Computed values

compound	space group	case	observed	functional	remark	result
SiC	Imm2	at 10 GPa	SiC (cubic, F-43m) at ambient pressure: smallest direct gap = 6.0 eV (300 K)	DFT-r2SCAN	-	calculated lowest direct bandgap 1.985 eV
AsBaHHg	P4/nmm, no. 129	-	-	DFT-HSE06	doubtful: it relaxed to a cell whose proportions differ from the given one's by over 8%	DOS near E<sub>F</sub> (about ±0.2 eV) 0.069 states/eV per atom
Ra2SrSeS2	C2/c	-	-	DFT-r2SCAN	doubtful	hole effective mass (harmonic mean over directions) 0.747 m0
AlB<sub>4</sub>N<sub>3</sub>P<sub>2</sub>	R3m, no. 160	-1% (0001) biaxial strain	-	r2SCANh	-	calculated bandgap energy 1.05 eV